Calculated properties

orthorhombic GaAsO4 in C222_1 by PBE0 => calculated band gap Eg 6.26 eV
rhombohedral Ga3B4As7 in R3m by DSH => calculated band gap Eg 0.93 eV
cubic TaNi2Al in Fm-3m, on the lattice of HfNi2Al by HSE06 => calculated band gap Eg 0.00 eV; vs expt.: unstrained TaNi2Al (Heusler, Fm-3m): band gap 0 eV (a metal, no gap)
cubic Sc2Hf2O7 in Fd-3m by DD-RSH-CAM => calculated band gap Eg 4.71 eV